Compound, Space group, Case, Functional, Mean U_LR [eV], Mean extended Hubbard parameter V for metal–ligand pairs (linear response) [eV], d character of the VBM (PBEsol+U+V) [%]
åkermanite-type Sr2CoSi2O7, -, element: Co, PBEsol+U+V, 7.64, 1.28, 13
PbMg7Ni16O32, "C2, no. 5", element: Ni, PBEsol+U+V, 9.35, 1.14, 14
La6CoO12, "R-3, no. 148", element: Co, PBEsol+U+V, 8.17, 1.27, 0.00